DFT results

- diamond cubic Si [Fd-3m], interstitial Al, charge +2, spin 1/2, about Td symmetry, nucleus: Si with 4 Si at 2.36 to 2.43 Å and 1 Al at 2.77 Å, 2.77 Å from the atom with the most spin, mean of 6 alike: hybrid DFT (HSE06) (remark: the isotropic part lacks core polarization) ²⁹Si HFC A$_{xx}$ (principal value of smallest magnitude) -22.7 MHz, intermediate-magnitude principal value of the ²⁹Si hyperfine tensor -23.6 MHz, ²⁹Si HF tensor principal value A$_{ii}$ (largest in magnitude) -26.2 MHz
- 4H-silicon carbide, complex of the C vacancy and O replacing C (V$_{C}$–O$_{C}$), 4H polytype, charge -1, spin 1/2, on the hexagonal site of C and the quasi-cubic site of C, about Cs symmetry, nucleus: Si with 3 C at 1.90 to 1.97 Å and 1 Si at 2.42 Å, 2.42 Å from the atom with the most spin, mean of 2 alike: hybrid DFT (HSE06) (remark: the isotropic part lacks core polarization) ²⁹Si HFC A$_{xx}$ (principal value of smallest magnitude) -80.6 MHz, intermediate-magnitude principal value of the ²⁹Si hyperfine tensor -86.0 MHz, ²⁹Si HF tensor principal value A$_{ii}$ (largest in magnitude) -114 MHz
- α-quartz SiO2 [P3221], interstitial O next to interstitial O, charge -1, spin 1/2, about C1 symmetry, nucleus: Si with 5 O at 1.63 to 1.97 Å, 2.72 Å from the atom with the most spin: hybrid DFT (HSE06) (remark: the isotropic part lacks core polarization) ²⁹Si HFC A$_{xx}$ (principal value of smallest magnitude) 4.54 MHz, intermediate-magnitude principal value of the ²⁹Si hyperfine tensor 7.02 MHz, ²⁹Si HF tensor principal value A$_{ii}$ (largest in magnitude) 7.25 MHz
- beta-silicon nitride, As replacing N (As$_{N}$), charge -3, spin 1/2, on the N site with 3 Si at a mean 1.74 Å, about C1 symmetry, nucleus: Si with 4 N at 1.75 to 1.79 Å, 2.63 Å from the atom with the most spin: hybrid DFT (HSE06) (remark: this charge is never the stable one; the isotropic part lacks core polarization) ²⁹Si HFC A$_{xx}$ (principal value of smallest magnitude) -17.1 MHz, intermediate-magnitude principal value of the ²⁹Si hyperfine tensor -17.6 MHz, ²⁹Si HF tensor principal value A$_{ii}$ (largest in magnitude) -26.2 MHz